First-principles data

Crystal & System & Functional & Remark & Energy change from the isolated neutral dangling bond and gaseous HCl to the final state [eV] \\
\hline
Ge dangling bond with two Ge and one Si back-bond near the SiO$_{2}$/Si$_{0.25}$Ge$_{0.75}$(001) interface, the Si$_{0.25}$Ge$_{0.75}$ relaxed & 0.5 Å into the Si0.25Ge0.75 from interface 2, total charge 0, reaction: Ge• + HCl → Ge-Cl + H & r2SCAN & one path at one site in one model; the released atom ends up bonded, not free; not checked against measurements & -0.25 \\
•Ge≡Ge3 defect near the GeO$_{2}$/Ge(001) interface & 1.5 Å into the Ge from interface 2, total charge 0, reaction: Ge• + HCl → Ge-Cl + H & r2SCAN & one path at one site in one model; the released atom ends up bonded, not free; an end point may not be fully relaxed; not checked against measurements & 1.10 \\